DFT (LDA) predicts that the polar Pca2₁ phase of Hf₀.₅Zr₀.₅O₂ with 6.25 cat.% Ga and compensating vacancies on 1.56% of O sites ((111) film at -1% biaxial strain, one quasi-random Hf15Zr15Ga2O63 cell, single domain, axis 1 the long one and 3 along the polarization as counted from fluorite) (remark: not checked against measurements) has an elastic tensor component C44 of 76 GPa, an elastic tensor component C55 of 70 GPa and an elastic tensor component C66 of 112 GPa.

DFT (LDA) gives the polar Pca2₁ phase of Hf₀.₅Zr₀.₅O₂ with 6.25 cat.% Ga and compensating vacancies on 1.56% of O sites (stress-free, one quasi-random Hf15Zr15Ga2O63 cell, single domain, axis 1 the long one and 3 along the polarization as counted from fluorite) (remark: not checked against measurements) an elastic tensor component C44 of 73 GPa, an elastic tensor component C55 of 71 GPa and an elastic tensor component C66 of 111 GPa.

DFT (r2SCAN) predicts that the polar Pca2₁ phase of Hf₀.₅Zr₀.₅O₂ with 6.25 cat.% Zn and compensating vacancies on 3.12% of O sites (stress-free, one quasi-random Hf15Zr15Zn2O62 cell, single domain, axis 1 the long one and 3 along the polarization as counted from fluorite) (remark: not checked against measurements) has an elastic tensor component C44 of 74 GPa, an elastic tensor component C55 of 72 GPa and an elastic tensor component C66 of 99 GPa.

hybrid DFT (HSE06) predicts that polar orthorhombic HfO₂ doped with 6.25% La (cation-site basis) with both compensating (1.56%) and uncompensated (3.12%) vacancies on the O sites (stress-free, one quasi-random Hf30La2O61 cell, single domain, axis 1 the long one and 3 along the polarization as counted from fluorite) (remark: not checked against measurements) has an elastic tensor component C44 of 91 GPa, an elastic tensor component C55 of 76 GPa and an elastic tensor component C66 of 112 GPa.

DFT (r2SCAN) gives polar orthorhombic (space group No. 29, Pca2_1) ZrO₂ containing Mo on 6.25% of cation sites and compensating cation-site vacancies on 3.12% of cation sites (stress-free, one quasi-random Zr29Mo2O64 cell, single domain, axis 1 the long one and 3 along the polarization as counted from fluorite) (remark: not checked against measurements) an elastic tensor component C44 of 72 GPa, an elastic tensor component C55 of 69 GPa and an elastic tensor component C66 of 103 GPa.

DFT (r2SCAN) predicts that the polar Pca2₁ phase of Hf₀.₅Zr₀.₅O₂ with 12.5 cat.% Lu and compensating vacancies on 3.12% of O sites (stress-free, one quasi-random Hf14Zr14Lu4O62 cell, single domain, axis 1 the long one and 3 along the polarization as counted from fluorite) (remark: not checked against measurements) has an elastic tensor component C44 of 74 GPa, an elastic tensor component C55 of 59 GPa and an elastic tensor component C66 of 97 GPa.

DFT-PBEsol gives the polar Pca2₁ phase of ZrO₂ with 6.25 cat.% Gd and compensating vacancies on 1.56% of O sites ((001) film at -3% biaxial strain, one quasi-random Zr30Gd2O63 cell, single domain, axis 1 the long one and 3 along the polarization as counted from fluorite) (remark: not checked against measurements) an elastic tensor component C44 of 67 GPa, an elastic tensor component C55 of 79 GPa and an elastic tensor component C66 of 123 GPa.

DFT (LDA) gives polar orthorhombic (Pca21) HfO2 with Sr on 3.12% of the cation sites and compensating vacancies on 1.56% of the O sites ((001) film at 0% biaxial strain, one quasi-random Hf31SrO63 cell, single domain, axis 1 the long one and 3 along the polarization as counted from fluorite) (remark: not checked against measurements) an elastic tensor component C44 of 93 GPa, an elastic tensor component C55 of 93 GPa and an elastic tensor component C66 of 129 GPa.

DFT (r2SCAN) gives the polar Pca2₁ phase of ZrO₂ with 6.25 cat.% Ga and compensating vacancies on 1.56% of O sites ((111) film at +1% biaxial strain, one quasi-random Zr30Ga2O63 cell, single domain, axis 1 the long one and 3 along the polarization as counted from fluorite) (remark: not checked against measurements) an elastic tensor component C44 of 69 GPa, an elastic tensor component C55 of 49 GPa and an elastic tensor component C66 of 88 GPa.

DFT (LDA) predicts that the polar Pca2₁ phase of Hf₀.₅Zr₀.₅O₂ with 3.12 cat.% Ba and compensating vacancies on 1.56% of O sites (stress-free, one quasi-random Zr16Hf15BaO63 cell, single domain, axis 1 the long one and 3 along the polarization as counted from fluorite) (remark: not checked against measurements) has an elastic tensor component C44 of 88 GPa, an elastic tensor component C55 of 90 GPa and an elastic tensor component C66 of 122 GPa.

DFT (LDA) predicts that Y,Ta-codoped polar orthorhombic ZrO₂ (Pca2₁) with 6.25% Y and 6.25% Ta on the cation sites (stress-free, one quasi-random Zr28Y2Ta2O64 cell, single domain, axis 1 the long one and 3 along the polarization as counted from fluorite) (remark: not checked against measurements) has an elastic tensor component C44 of 85 GPa, an elastic tensor component C55 of 91 GPa and an elastic tensor component C66 of 128 GPa.

DFT (r2SCAN) gives polar orthorhombic (Pca21) Hf0.5Zr0.5O2 with La on 3.12% of the cation sites and F on 1.56% of the anion sites (stress-free, one quasi-random Zr16Hf15LaO63F cell, single domain, axis 1 the long one and 3 along the polarization as counted from fluorite) (remark: not checked against measurements) an elastic tensor component C44 of 88 GPa, an elastic tensor component C55 of 82 GPa and an elastic tensor component C66 of 121 GPa.

hybrid DFT (HSE06) predicts that the polar Pca2₁ phase of HfO₂ with 6.25 cat.% Yb and compensating vacancies on 1.56% of O sites (stress-free, one quasi-random Hf30Yb2O63 cell, single domain, axis 1 the long one and 3 along the polarization as counted from fluorite) (remark: not checked against measurements) has an elastic tensor component C44 of 92 GPa, an elastic tensor component C55 of 81 GPa and an elastic tensor component C66 of 121 GPa.

r2SCAN+rVV10 predicts that polar orthorhombic (Pca21) HfO2 with Mg on 3.12% of the cation sites and compensating vacancies on 1.56% of the O sites ((111) film at 0% biaxial strain, one quasi-random Hf31MgO63 cell, single domain, axis 1 the long one and 3 along the polarization as counted from fluorite) (remark: not checked against measurements) has an elastic tensor component C44 of 92 GPa, an elastic tensor component C55 of 90 GPa and an elastic tensor component C66 of 129 GPa.

hybrid DFT (HSE06) predicts that layered Al-doped Pca2₁ ZrO₂, Al on 12.5% of cation sites filling adjacent cation planes ⊥ b in turn, with compensating vacancies on 3.12% of O sites (stress-free, Zr28Al4O62 cell, single domain, axis 1 the long one and 3 along the polarization as counted from fluorite) (remark: not checked against measurements; the polar phase is strongly distorted) has an elastic tensor component C44 of 59 GPa, an elastic tensor component C55 of 44 GPa and an elastic tensor component C66 of 78 GPa.

DFT-PBEsol predicts that polar orthorhombic (Pca21) ZrO2 with Ga on 6.25% of the cation sites and Ta on 6.25% of the cation sites (stress-free, one quasi-random Zr28Ga2Ta2O64 cell, single domain, axis 1 the long one and 3 along the polarization as counted from fluorite) (remark: not checked against measurements) has an elastic tensor component C44 of 75 GPa, an elastic tensor component C55 of 72 GPa and an elastic tensor component C66 of 107 GPa.